Simulation summary

According to r2SCAN, LiMn2SnN (space group P4/mmm) has a formation energy per atom of -0.44 eV atom⁻¹.

At the r2SCAN level, sulvanite-type copper tantalum selenide shows a formation energy per atom of -0.60 eV atom⁻¹.

At the r2SCAN level, MnNiP (space group P4/nmm) shows a formation energy per atom of -0.62 eV atom⁻¹.

At the r2SCAN0 level, LiBeF3 (lithium trifluoroberyllate) (space group Pbca) shows a formation energy per atom of -3.48 eV atom⁻¹. In experiments on LiBeF3 (phase not stated), the formation enthalpy is -394.5 kcal/mol (298 K).